| crystal | symmetry | functional | remark | surface energy per unit area [J/m^2] |
|---|---|---|---|---|
| Mg4Hg11CoS16(101) surface | I-42m | r2SCAN+rVV10 | perhaps lowered by a distortion | 0.66 |
| Th3GeO8(110) surface | I-42m | DFT-r2SCAN | - | 1.18 |
| CrTa11N12(11-1) surface | C2 | DFT-r2SCAN | - | 2.60 |
| InSb2Se(211) surface | P4/mmm | r2SCAN+rVV10 | - | 0.42 |